Simulation summary

rhombohedral GeBi$_{2}$Te$_{4}$ (R3m, #160), two-dimensional (2D) nanosheet, layer number N = 1 by rVV10 → energy of cleavage 0.47 J/m²
Cd4SSeTe2 (Cm), (010) surface, 11.0 Å film by PBE → E$_{vac}$ − E$_{VBM}$ 5.39 eV
rhombohedral AuCd (R-3m, #166), point defect V$_{\mathrm{Cd}}$[0], simulation box of 32 atoms by PBEsol → mean outward displacement of first-shell atoms from the defect site -0.063 Å, maximum host-atom displacement 0.101 Å
orthorhombic TaNbCS (Imm2, #44) by MACE-MPA-0 (machine-learned potential) → Hill shear modulus 90.51 GPa, Hill-averaged Young's modulus 234.2 GPa, Hill-averaged Poisson ratio 0.294, speed of sound (longitudinal, polycrystalline) 5.648 km s⁻¹, S-wave velocity of the polycrystalline material 3.051 km s⁻¹, Debye temperature Θ$_{D}$ from the average sound velocity 425.0 K